Calculated properties

Hg4BeS4Te [Imm2] | optB86b-vdW (remark: doubtful: it includes the strain energy of another functional's geometry) | formation enthalpy: -0.27 eV per atom
LiMgAuSe2 [#49] | r2SCAN+D3(BJ)+SOC | formation enthalpy: -0.98 eV per atom
MoAl2 [Cmcm] | PBEsol+DMFT | largest screened d-shell local moment in the paramagnetic phase: 0.079 Bohr magnetons | maximum short-time (τ = 0) d-shell moment: 1.687 Bohr magnetons | quasiparticle mass renormalisation: 1.107
SrCd2O3 [#71], fixed SrZn2O3 cell | r2SCAN+D4 | calculated VBM–CBM gap: 0.54 eV